First-principles data

Q: What does r2SCAN+rVV10 give for Ca2ZnBiSb (Cmc21)?
A: The mean onsite force constant of the calcium atoms is 63 N/m, the mean onsite force constant of the zinc atoms is 65 N/m, the mean onsite force constant of the bismuth atoms is 84 N/m and the mean onsite force constant of the antimony atoms is 101 N/m.